Calculated properties

Formula  System  Theory  Remark  Result
gas-phase reaction Y(NEt2)3 → Y(NHEt)(NEt2)2 + C2H4  -  ωB97M-V//PBE0-D3(BJ)  not checked against measurements  reaction enthalpy ΔHr at T = 298 K 86.2 kJ/mol; reaction Gibbs free energy at 298 K and 1 bar 27 kJ/mol; reaction Gibbs free energy at 500 K and 1 bar -14 kJ/mol; reaction Gibbs free energy at 700 K and 1 bar -54 kJ/mol
gas-phase reaction Mo(OEt)6 + H2O → Mo(OH)(OEt)5 + EtOH  -  PBE0-D3(BJ)  not checked against measurements  reaction enthalpy ΔHr at T = 298 K 20.7 kJ/mol; reaction entropy ΔSr (298 K, 1 bar) 43 J/(mol K)
gas-phase reaction AlI3 + H2S → AlI2(SH) + HI  -  ωB97M-V//PBE0-D3(BJ)  not checked against measurements  reaction enthalpy ΔHr at T = 298 K 30.7 kJ/mol; reaction Gibbs free energy at 298 K and 1 bar 28 kJ/mol; reaction Gibbs free energy at 500 K and 1 bar 25 kJ/mol; reaction Gibbs free energy at 700 K and 1 bar 22 kJ/mol
HfCl4 + CH3OH → Hf(CH3O)Cl3 + HCl (gas-phase protonolysis)  -  r2SCAN-D4//ωB97X-D3(BJ)  the same calculation in ωB97M-V missed its lab check on transition metals' reaction enthalpies  enthalpy change of the reaction at 298 K -4.4 kJ/mol
gas-phase reaction Rh(EtCp)(cod) → RhH(cod) + cyclo[C(CHCH3)CHCHCHCH]  cod: 1,5-cyclooctadiene  r2SCAN-D4//PBE0-D3(BJ)  not checked against measurements  reaction enthalpy ΔrH at T = 298 K 308.5 kJ/mol
gas-phase reaction As(OEt)3 → AsH(OEt)2 + MeCHO  -  ωB97M-V//PBE0-D3(BJ)  not checked against measurements  reaction enthalpy ΔHr at T = 298 K 105.4 kJ/mol; reaction Gibbs free energy at 298 K and 1 bar 53 kJ/mol; reaction Gibbs free energy at 500 K and 1 bar 15 kJ/mol; reaction Gibbs free energy at 700 K and 1 bar -23 kJ/mol
gas-phase reaction Ga(NEtMe) → GaH + MeN=CHMe  -  ωB97M(2)//PBE0-D3(BJ)  not checked against measurements  reaction enthalpy ΔHr at T = 298 K 159.8 kJ/mol
gas-phase reaction Ti(N(CH3)2)2Cl2 → Ti(CH3NCH2)(N(CH3)2)Cl2 + H  -  RPBE//PBE0-D3(BJ)  not checked against measurements  reaction enthalpy ΔrH at T = 298 K 314.7 kJ/mol
gas-phase reaction RhI3 → RhI2 + I  -  PBE0-D3(BJ)  not checked against measurements; a ground state's spin is unsure  reaction enthalpy ΔrH at T = 298 K 161.8 kJ/mol; reaction entropy ΔS at T = 298 K and p = 1 bar 130 J/(mol K)
the gas-phase reaction CH3CH2CH2CH3 → CH3CH2CH2 + CH3  -  rev-vdW-DF2//PBE0-D3(BJ)  not checked against measurements  reaction enthalpy ΔrH at T = 298 K 366.7 kJ/mol
the gas-phase reaction Ta(OEt)5 + SiH4 → TaH(OEt)4 + SiH3(OEt)  -  ωB97M-V//PBE0-D3(BJ)  not checked against measurements  reaction enthalpy ΔHr at T = 298 K 47.8 kJ/mol; reaction Gibbs free energy at 298 K and 1 bar 36 kJ/mol; reaction Gibbs free energy at 500 K and 1 bar 27 kJ/mol; reaction Gibbs free energy at 700 K and 1 bar 19 kJ/mol
the gas-phase reaction Ru(cyclo[CHCHCHCHN])(EtCp) + Si(OH)4 → Ru(OSi(OH)3)(EtCp) + cyclo[CHCHCHCHNH]  second reactant: a molecular model of a silanol, in a model with no Si-H; surface modeled: silica  PW6B95-D3(BJ)//ωB97X-D3(BJ)  not checked against measurements; the new group bends back onto the metal, which a surface may not allow  enthalpy change of the reaction at 298 K 129.0 kJ/mol